DFT results

Si-doped W(110) (one substitutional dopant, site 2.2 Å below the surface) by RPBE on rescaled rev-vdW-DF2 geometries (remark: the same calculation in rev-vdW-DF2 missed its lab check on pure metals) → substitution energy E_sub (Si on the W site, elemental solid reference states) 0.65 eV, E_seg (vs. equivalent site 4.4 Å deep, negative when this site is preferred) 0.14 eV
gas-phase reaction Ir(EtCp)(C2H4)2 → Ir(EtCp)(C2H4) + C2H4 by ωB97M-V//PBE0-D3(BJ) (remark: not checked against measurements) → BDE at 298 K 198.1 kJ mol⁻¹, reaction free energy at 298 K and 1 bar 147 kJ mol⁻¹, reaction free energy at 500 K and 1 bar 112 kJ mol⁻¹, reaction free energy at 700 K and 1 bar 78 kJ mol⁻¹
amorphous InZnO_x (In/Zn = 5/1), 11 O atoms (those within 4 Å of the defect) at an O vacancy (charge 0; the missing O was bonded to 1 In and 2 Zn; nearest metals In at 1.7 Å, Zn at 1.7 Å, Zn at 2.6 Å, In at 3.5 Å and In at 3.6 Å) by r2SCAN meta-GGA (remark: not checked against measurements; a learned potential made the glass) → average initial-state O 1s BE shift vs. the same atoms in the defect-free cell 0.00 eV
reaction of adsorbed IrF with adsorbed H to give adsorbed Ir and adsorbed HF on the (111) surface of iridium by r2SCAN+rVV10//rev-vdW-DF2 (remark: the same calculation in rev-vdW-DF2 missed its lab check; the saddle is only one stage's, and another may be higher; DFT didn't follow the whole path) → ETS − EIS, with the reactants adsorbed separately as the initial state 1.71 eV
a-HfO₂ with a surface OH coverage of 6.7 per nm², reaction O-H* + Hf(NMe2)4 → O-Hf(NMe2)3* + HNMe2 (Hf(NMe2)4 = tetrakis(dimethylamido)hafnium) at a full inhibitor layer of 1,3-dimethylimidazol-2-ylidene (bound by IMe + H* → C5H9N2*; 0.8 per nm²), surface cell area 1.19 nm², p = 10 Pa by transition-state theory on optB88-vdW//r2SCAN+rVV10 (remark: not checked against measurements; one patch of a glass that a learned potential made; with estimated vibrations) → log10 kr (reverse reaction, kr in s⁻¹) at 250 °C 3.4, Arrhenius-form activation energy for release of the gaseous product from the surface at 250 °C 0.91 eV, 250 °C desorption rate constant of the gaseous product, as log10(k/s⁻¹) 10.4, lg of the reactive collision probability at the surface at 250 °C 0.0
adsorbed HfI₄ on clean RuO₂(110), coverage 0.85 per nm², reacted: split into HfI3 (on O and Ru) and I (on Ru), 1 Hf-I bond opened by rev-vdW-DF2 (remark: the same calculation in r2SCAN+rVV10 missed its lab check; other products may be lower) → reactive adsorption energy E_ads vs. gas-phase adsorbate (more negative = stronger binding) -4.96 eV
the reaction SiHN(C(CH3)(NCH3))(CH3)* → SiN(C(CH3)(NCH3))(CH3)* + H* on Ni-terminated δ-Ni2Si(100) (axes b < a < c) by RPBE//rev-vdW-DF2 (remark: the surface itself rearranges; the top lies below the separated reactants or products) → barrier height from the adsorbed reactant to the transition state -0.14 eV
thermal ALD of Rh on Rh(211) from RhCp(CO)2, then H2, doses: 10 Pa for 2 s then 100 Pa for 10 s, with 5 s purges by a mean-field microkinetic model on r2SCAN+rVV10//rev-vdW-DF2 (worse than guessing on published processes) (remark: this model missed its lab check; every site acts as a step edge in the model; the precursor already loosens a ligand as it lands; the model has no sink for the precursor's carbon, so any that stays limits growth; the slab's lower magnetic state isn't used; self-limited growth) → net areal density of Rh atoms added per cycle at 300 °C 1.3 atoms/nm², net areal density of Rh atoms added per cycle at 400 °C 3.5 atoms/nm²
dissociation of adsorbed Al(CH₃)Cl into adsorbed Al(CH₃) and Cl on the Al/Ir-terminated IrAl(110) surface by rev-vdW-DF2 → d(Al–Cl) at the transition state for the bond being cleaved 2.67 Å, absolute value of the transition-state imaginary frequency, frozen slab 87 cm^-1, Q_ads^TS (Bader, net) 0.58 e, E_ZPE(TS) − E_ZPE(IS) -0.01 eV
rearranged form of bare C54-TiSi2(001), after adsorbing 11.5 H per nm², removal of one surface atom as SiH4(g), lateral cell area of 1.57 nm² by RPBE//r2SCAN+rVV10 (remark: not checked against measurements; a rebuilt layer, which a real surface needn't reach; an upper bound) → minimum removal energy over the sites sampled, any ligands coming from the surface 0.65 eV
amorphous Ga-Zn oxide (Ga:Zn = 5:1), O atom (neighbours Ga at 1.81 Å (which has 3 O), Ga at 2.01 Å (5 O), Ga at 2.11 Å (5 O); 3.0 Å from the defect) at an O vacancy holding one H (charge 0; as H on metal; the missing O was bonded to 3 Ga; nearest metals Ga at 1.3 Å, Ga at 1.7 Å, Ga at 2.8 Å, Ga at 3.3 Å and Ga at 3.5 Å) by LAK on r2SCAN geometries (remark: not checked against measurements; a learned potential made the glass; this form is never the stable one in HSE06) → ¹⁷O a_iso -36.0 MHz, smallest-magnitude ¹⁷O A-tensor principal component -25.2 MHz, intermediate-magnitude principal value of the ¹⁷O hyperfine tensor -25.8 MHz, largest-magnitude principal value of the ¹⁷O hyperfine tensor -57.0 MHz
Pt diffusion along the Σ5(210)[001] STGB in fcc Cu by DFT (PBEsol) (remark: the same calculation in r2SCAN missed its lab check) → migration barrier of the Pt_Cu–V_Cu complex in the [001] direction 0.79 eV, migration barrier of the Pt_Cu–V_Cu complex in the [12̄0] direction 0.85 eV, migration energy of the Pt interstitial or interstitialcy along [001] 1.26 eV, migration energy of the Pt interstitial or interstitialcy along [12̄0] 1.65 eV
surface reaction MoO₂(NH)(ads) → MoO(NH)(ads) + O(ads) on the Mo/N-terminated (001) plane of β-Mo₂N by optB88-vdW//rev-vdW-DF2 (remark: this method puts whole depositions too far uphill) → ΔrE for separately adsorbed species 0.19 eV
freestanding rutile-type GeO₂ (P42/mnm) nanosheet with (110) faces and a thickness of 4 cation layers, biaxial strain ε = -2%, bare surfaces by r2SCAN+rVV10 (remark: this method missed its lab check) → Δd_1,2/d_bulk (cation layers counted from the surface, average of both surfaces) 0.5 %, Δd_2,3/d_bulk (cation layers counted from the surface, average of both surfaces) 1.2 %
the gas-phase ligand exchange TiI4 + BCl3 → TiClI3 + BCl2I by ωB97X-D3(BJ) → singlet TS entropy with respect to the isolated reactants (step 2 of 2, 298 K, 1 bar) -154.7 J/(mol K), zero-point energy contribution to the transition-state enthalpy relative to the separated reactants (singlet pathway, step 2 of 2) -0.7 kJ mol⁻¹
reaction 2 Ru(chd)(CO)3(g) + 9 SiH2Cl2(g) → Ru2Si3(s) + 2 C6H6(g) + 6 SiHCl3(g) + 6 CO(g) + 8 H2(g), chd: 1,3-cyclohexadiene by ωB97M-V with measured sublimation enthalpies and rev-vdW-DF2's formation energy of the solid (remark: this method missed its lab check) → ΔHr at 298 K -1.65 eV
α-cristobalite SiO₂(101) surface with 4.9 single silanol groups per nm², surface O atom (bonded to H and Si, and to B of the adsorbate; donating an H bond to O; level with the adsorbate-free surface's top heavy atom) beside intact adsorbed BF3, coverage = 0.61/nm2 by r2SCAN+rVV10 → bonded O–H distance 0.98 Å, bonded O–Si distance 1.69 Å, substrate–adsorbate bond distance d(O–B) 1.66 Å, donated H-bond length (H···O) 2.18 Å
clean Ru(0001), surface Ru atom (bonded to 9 Ru, and to C of the adsorbate; level with the adsorbate-free surface's top heavy atom; one of 3 alike) beside reacted AlMe2Cl (split into CH3Al (on Ru), CH3 (on Ru) and Cl (on Ru)), coverage = 0.99/nm2 by RPBE ΔSCF on r2SCAN+rVV10 geometries (remark: its lab check passed, but had no case like this; other products may be lower) → ruthenium 3d5/2 electron binding energy below the Fermi level after calibration against a single experimental peak 279.79 eV, ΔBE(Ru 3d5/2) vs. the substrate peak -0.20 eV
the gas-phase dissociative electron attachment e⁻ + BiS → Bi + S⁻ by PBE0-D3(BJ)//ωB97X-D3(BJ) (remark: not checked against measurements) → 0 K thermochemical threshold energy 1.30 eV
gas-phase dissociative ionization e⁻ + Al(EtCp)Me2 → Al(EtCp)Me⁺ + CH3 + 2 e⁻ by B2GP-PLYP-D3(BJ)//ωB97X-D3(BJ) (remark: not checked against measurements) → 0 K thermochemical threshold energy 8.08 eV
wz-Al₀.₇₅Sc₀.₂₅N with a cation-site Y concentration of 2.08%, fully relaxed, single Al₃₅Sc₁₂YN₄₈ SQS by DFT-LDA (remark: not checked against measurements) → a 3.215 Å, c-axis length 4.958 Å
the reaction Al(CH3)* + H* → Al* + CH4* on Al/Rh-terminated RhAl(110) by RPBE//rev-vdW-DF2 (remark: this method puts whole depositions too far uphill) → ΔrE for separately adsorbed species 0.71 eV
wz-GaN with a cation-site Gd concentration of 16.7%, (0001) epitaxial film, +2% biaxial strain, alloy modeled by one Ga₄₀Gd₈N₄₈ SQS by r2SCAN meta-GGA (remark: not checked against measurements) → a 3.364 Å, c-axis length 5.200 Å
IrFCl + F⁺ + 2e⁻ channel in the electron ionization of gas-phase IrF₂Cl by PBE0-D3(BJ)//ωB97X-D3(BJ) (remark: not checked against measurements) → 0 K thermochemical threshold energy 20.76 eV